According to optB88-vdW//r²SCAN+rVV10, the reaction Mo(MeCp)(CO)2(NO) → Mo(MeCp)(CO)(NO)* + CO (Mo(MeCp)(CO)2(NO) = dicarbonyl(methylcyclopentadienyl)(nitrosyl)molybdenum) at a full inhibitor layer of bis(dimethylamino)dimethylsilane (bound by SiMe2(NMe2)2 + H* → SiC4H12N* + C2H7N; 1.8 per nm²), less one molecule per cell, on amorphous Al2O3 surface with an OH density of 7.2 nm⁻² (1.11 nm² cell) (remark: not checked against measurements; one patch of a glass that a learned potential made; the slab has a lower form) has a final-state energy with products adsorbed, relative to reactants at infinite separation of -0.46 eV and an energy of the separated products relative to the separated reactants of -0.31 eV.
According to RPBE//rev-vdW-DF2, CCHCHCHCHCC* + O* → CCHCHCCHCC* + OH* on Ru(10-15) (remark: not checked against measurements) has a reaction energy relative to isolated adsorbed species, without coadsorbate interactions of 0.29 eV.
At the optB88-vdW//r²SCAN+rVV10 level, the reaction MoCp2H2 → C10H11Mo* + H* (by C-H scission; MoCp2H2 = bis(cyclopentadienyl)dihydridomolybdenum) on bare Mo(110) (1.12 nm² cell) (remark: not checked against measurements) shows a final-state energy with products adsorbed, relative to reactants at infinite separation of -3.18 eV.
At the rev-vdW-DF2//r²SCAN+rVV10 level, the reaction MoOF4 → MoOF3* + F* on native copper oxide modeled as Cu2O(100) with 5.6 bridging OH nm⁻² (1.43 nm² cell) (remark: not checked against measurements) shows a final-state energy with products adsorbed, relative to reactants at infinite separation of -0.41 eV.